First-principles data

Crystal  Space group  Theory  Remark  Result
K-Mg-Bi compound KMgBi  No. 129  PET-OMat-S (machine-learned potential)  -  Hill-averaged shear modulus G_H 11.88 GPa; Hill-averaged Young's modulus 29.50 GPa; elastic stiffness constant C11 42.74 GPa; elastic stiffness constant C12 8.56 GPa; elastic stiffness constant C13 10.79 GPa; elastic stiffness constant C33 27.94 GPa
Sc2Mn2N3Cl3  No. 187  PET-OMat-S (machine-learned potential)  without LO-TO splitting  ω_max(Γ) 567 1/cm